DFT results

We ran HSE06 hybrid DFT on a CoCrAs2(100) slab [#31] (6.9-Å-thick slab) and found that its computed band gap is 0.00 eV.

We ran optB88-vdW on a Sc6BiSe3(010) slab [#11] (7.7-Å-thick slab) and found that its computed band gap is 0.00 eV.

We ran AM05 on ordered Mo1.5W1.5Si [#155] and found that its computed band gap is 0.00 eV.

We ran GAM on an Y3Sc2InN6(010) slab [#65] (21.3-Å-thick slab) and found that its computed band gap is 0.26 eV.

We ran BEEF-vdW on the (100) surface of Ta6Nb [C2/m] (15.4 Å film) and found that its computed band gap is 0.00 eV.

We ran r2SCAN meta-GGA on a FeCo3(100) slab [#139] (3.5-Å-thick slab) and found that its computed band gap is 0.00 eV.

We ran GGA-PBEsol on the (10-10) surface of Sc6RuGa2 [P-62m] (6.6 Å film) and found that its computed band gap is 0.00 eV.

We ran r²SCAN+rVV10 on SnS [I4/m] and found that its computed band gap is 0.99 eV. As measured, SnS (orthorhombic, Pnma) has a band gap of 1.1 eV (approximate).

When a Fe2TlS2(100) slab [#139] (3.6-Å-thick slab) is calculated with HSE06 hybrid DFT, the computed band gap is 0.00 eV.

We ran BLYP on an YbPb3(111) slab [#221] (8.3-Å-thick slab) (remark: 4f levels left out) and found that its computed band gap is 0.00 eV. In the lab, bulk YbPb3 (L1_2, Pm-3m) shows a band gap of 0 eV (a metal, no gap).

When Hf3ZrO [#221] is calculated with TM, the computed band gap is 0.00 eV.

When a CoCu2Al4(010) slab [#8] (5.5-Å-thick slab) is calculated with HSE06 hybrid DFT, the computed band gap is 0.00 eV.